Computed values

When rhombohedral Ca6MoW3O18 (space group R3) is calculated with DFT (r2SCAN), the density is 4.939 g/cc, the average distance from each atom to its closest neighbor is 1.972 Å, the cell length a is 9.660 Å, the lattice constant c is 14.68 Å and the mean bond length between the Ca site and its 12 nearest neighbours is 2.978 Å. When tetragonal TaGe2 (space group P4/nmm) is calculated with DFT (r2SCAN), the density is 10.69 g/cc, the average distance from each atom to its closest neighbor is 2.664 Å, the cell length a is 3.546 Å, the lattice constant c is 8.063 Å and the minimum pair distance r_min around Ta sites is 2.728 Å. Measurements on TaGe2 (CrSi2 type, P6222) find a density of 11.392 g/cm³ (X-ray density). We ran DFT (r2SCAN) on monoclinic LuTi3C3 (space group Cc) and found that its density is 6.618 g/cc, its average distance from each atom to its closest neighbor is 2.090 Å, its cell length a is 7.686 Å, its b-axis length is 9.579 Å, its lattice constant c is 6.127 Å and its lattice parameter β (conventional cell) is 127.9 deg. When monoclinic NaAuCl4 (space group C2/c) is calculated with DFT (r2SCAN), the density is 3.841 g/cc, the average distance from each atom to its closest neighbor is 2.389 Å, the cell length a is 12.84 Å, the b-axis length is 4.172 Å, the lattice constant c is 13.32 Å and the lattice parameter β (conventional cell) is 118.7 deg. When trigonal BaTaCoO6 (space group P312) is calculated with DFT (PBEsol), the density is 6.111 g/cc, the average distance from each atom to its closest neighbor is 1.955 Å, the cell length a is 5.117 Å, the lattice constant c is 5.671 Å and the mean bond length between the Co site and its 6 nearest neighbours is 1.851 Å. We ran DFT (r2SCAN) on orthorhombic MnFe5Pt2 (space group Pmmm) and found that its density is 11.21 g/cc, its average distance from each atom to its closest neighbor is 2.582 Å, its cell length a is 3.950 Å, its b-axis length is 3.952 Å, its lattice constant c is 6.877 Å and its mean bond length between the Pt site and its 14 nearest neighbours is 2.786 Å. We ran DFT (PBEsol) on monoclinic AgZnSbSe2 (space group P2_1/m) and found that its density is 6.141 g/cc, its average distance from each atom to its closest neighbor is 2.553 Å, its cell length a is 5.917 Å, its b-axis length is 5.322 Å, its lattice constant c is 8.304 Å and its lattice parameter β (conventional cell) is 110.5 deg. When CrGa (space group Fd-3m) is calculated with DFT (r2SCAN), the density is 6.973 g/cc, the average distance from each atom to its closest neighbor is 2.660 Å, the cell length a is 6.144 Å and the mean bond length between the Ga site and its 8 nearest neighbours is 2.660 Å.